Simulation summary

| crystal | space group | case | method | volume [Å³ per atom] |
|---|---|---|---|---|
| D03 TaW3 | - | - | revPBE | 16.7 |
| MoS2Se2W | P-6m2 | +3.6% biaxial strain parallel to (0001) | rev-vdW-DF2 | 20.4 |